First-principles data

La4N2Se3 (space group C2/c) was studied in HSE, where its theoretical widest gap near the Fermi level equals 2.398 eV and its theoretical gap between filled and empty levels equals 2.398 eV.
Within BEEF-vdW, a (010) slab of Zr2Ta3Ge4 (space group P21/c) (film 6.9 angstroms in thickness) is found to have a density of states within about 0.2 eV of the Fermi level of 0.712 states/eV per atom.